Computed values

| Compound | Symmetry | Case | Functional | Remark | Result |
|---|---|---|---|---|---|
| calcium aluminum hafnium oxide CaAl2HfO6 | P4/mmm | - | GGA-PBE | doubtful | orientationally averaged effective hole mass (harmonic average) 0.826 m0 |
| AlB3N2P2 | Pmm2 | - | r²SCAN+rVV10 | - | orientationally averaged effective hole mass (harmonic average) 0.370 m0 |
| indium gallium telluride In3GaTe4 | Pm | - | r²SCAN+D3(BJ) | - | orientationally averaged effective hole mass (harmonic average) 0.183 m0 |
| indium gallium aluminum nitride In2GaAlN4 | I-4 | - | LAK | - | orientationally averaged effective hole mass (harmonic average) 0.485 m0 |
| Sc2Al3B3N8 | Pm | - | GGA-PBEsol | - | orientationally averaged effective hole mass (harmonic average) 1.352 m0 |
| indium gallium aluminum nitride In2Ga3AlN6 | P3m1 | - | PBE+D3 | - | orientationally averaged effective hole mass (harmonic average) 0.398 m0 |
| calcium tin hafnium oxide CaSnHf2O6 | Amm2 | - | GGA-PBE | - | orientationally averaged effective hole mass (harmonic average) 0.711 m0 |
| MgZnSe2 | Cm | +2.4% uniaxial strain along [001], other dimensions held | GGA-PBE | - | orientationally averaged effective hole mass (harmonic average) 0.370 m0; E_strain 3.616 meV per atom; longitudinal stress in uniaxial tension (+) or compression (−) 1.804 GPa |
| calcium bismuth tantalum oxide Ca2BiTaO6 | Pmm2 | - | GGA-PBE | - | orientationally averaged effective hole mass (harmonic average) 1.160 m0 |
| sodium silver oxide NaAgO | I4/mmm | - | GGA-PBEsol | - | orientationally averaged effective hole mass (harmonic average) 3.383 m0 |
| Ge2SeTe | - | two-dimensional (2D) nanosheet, +1.5% equibiaxial in-plane strain | DFT-LDA | - | orientationally averaged effective hole mass (harmonic average) 0.098 m0; E_strain 3.889 meV per atom; average in-plane stress σ_2D (+ tensile, − compressive) 2.176 N/m |
| scandium indium nitride Sc4InN5 | Immm | +0.8% isotropic strain within the (010) plane | GGA-PBE | - | orientationally averaged effective hole mass (harmonic average) 0.432 m0; E_strain 1.586 meV per atom; mean biaxial stress (tension positive) 2.833 GPa |